The reaction SnH4(g) → SnH3* + H* (dissociative adsorption) at the two atoms of one dimer (bare Si and bare Si) on silicon (001)-2x1 passivated with chlorine except at the sites involved (2.36 nm² cell) was studied in HSE06-D3(BJ)//r2SCAN+rVV10 with a ωB97M-V cluster correction (remark: not checked against measurements), where its adsorption energy before reaction (negative if bound) equals -0.96 eV and its reaction energy (from the separated reactants to the product) equals -2.82 eV.

Within r2SCAN+rVV10, the etch step (*O)3SiF + HF(g) → (*O)2SiF2 + *OH (HF breaking the Si-O back bond, with a neighbouring group of the surface as the proton's relay) on amorphous SiO2 surface with 1.4 free OH/nm² (at the Si that starts bonded to F at 1.58, O at 1.62, O at 1.64 and O at 1.66 Å, whose 1.62 Å bond breaks, 1.45 nm² cell) (remark: not checked against measurements; one patch of a glass that a learned potential made; one site of one small amorphous model; the surface is metastable, as it has a lower form) is found to have an adsorption energy before reaction (negative if bound) of -0.45 eV and a reaction energy (from the separated reactants to the product) of -1.28 eV.

The reaction PH3(g) + Cl* → PH2* + HCl(g) (exchange with a surface group; the two bonds swap partners) at a surface Ge atom next to Ge on chlorine-passivated silicon (001) surface with 2×1 periodicity (2.36 nm² cell) was studied in ωB97M-V//r2SCAN+rVV10 (remark: not checked against measurements), where its adsorption energy before reaction (negative if bound) equals -0.15 eV, its reaction energy (from the separated reactants to the separated products) equals 0.14 eV and its reaction energy (from the separated reactants to the adsorbed products, before desorption) equals 0.39 eV.